DFT results

## rock-salt lead(II) telluride (001) surface, 16.1 Å film
HSE results
electron affinity: 3.60 eV
lab value: PbTe (Fm-3m): electron affinity 4.6 eV

## Ga₂InP₂As, (100) thin film, about 8 Å thick (on the ordered crystal's own axes)
SCAN results
electron affinity: 3.90 eV

## lithium gallium sulfide (LiGaS₂) in #31, (100)-oriented surface, 13.3 Å film
DFT-LDA results
electron affinity: 3.91 eV

## 3R-MoSSe in R3m, sheet, 2 layers
DFT-LDA results
remark: doubtful
electron affinity: 5.16 eV

## β-NaFeO2-type magnesium silicon nitride (100) surface, 8.0 Å film
PW91 results
electron affinity: 2.71 eV

## LaSO in Cmce, (110) surface, 5.4 Å film
GGA-PBEsol results
electron affinity: 1.88 eV

## germanium monosulfide (GeS), freestanding sheet
GGA-PBE results
electron affinity: 3.11 eV

## tetradymite-type Sb2SeTe2 in R-3m, sheet, 3 layers
r²SCAN results
electron affinity: 4.30 eV